DFT results

Compound & System & Theory & Remark & Solid-to-gas enthalpy change at 298 K [kJ mol⁻¹] \\
\hline
solid Pt(C10H5F7NO)2 (C10H5F7NO has SMILES [O-]C(=Cc1ccccn1)C(F)(F)C(F)(F)C(F)(F)F) & molecular crystal, space group P21/c, 2 formula units per primitive cell, hypothetical packing copied from the Pd analogue & rev-vdW-DF2 & this method missed its lab check on differences between like compounds; this functional's sublimation energies depend on the pseudopotentials & 159.3 \\
solid Ca(C9H10BN6)2 (C9H10BN6 has SMILES c1cnn([BH-](n2cccn2)n2cccn2)c1) & molecular crystal, space group P21/c, 4 formula units per primitive cell, hypothetical packing copied from the Sr analogue & rev-vdW-DF2 & this method missed its lab check on differences between like compounds; this functional's sublimation energies depend on the pseudopotentials & 151.1 \\